{"formula": "amorphous SiO2 with 4.1 OH/nm²", "case": "tetrakis(dimethylamido)hafnium adsorbed on a full inhibitor layer of 1,2,4-triazole (bound by triazole + OH* → C2H2N3* + H2O; 3.4 per nm²), less one molecule per cell,, 1.45 nm² cell, gas at 10 Pa", "xc": "transition-state theory on rev-vdW-DF2//r2SCAN+rVV10", "remark": "not checked against measurements; one patch of a glass that a learned potential made; the slab has a lower form; with estimated vibrations", "log10 θ_mol,eq (fractional, non-reactive) at 250 °C": -10.0}
{"formula": "non-crystalline Si3N4 with 4.3 surface NH2 and 4.3 surface NH per square nanometer", "case": "W(CO)6 adsorbed, 1.16 nm² cell, gas at 10 Pa", "xc": "transition-state theory on ωB97M-V//r2SCAN+rVV10", "remark": "not checked against measurements; one patch of a glass that a learned potential made; the slab has a lower form", "log10 θ_mol,eq (fractional, non-reactive) at 250 °C": -7.8}
{"formula": "Ru (0001), bare", "case": "HfI4 adsorbed, 1.01 nm² cell, gas at 10 Pa", "xc": "transition-state theory on optB88-vdW//r2SCAN+rVV10", "remark": "not checked against measurements", "log10 θ_mol,eq (fractional, non-reactive) at 250 °C": 0.0}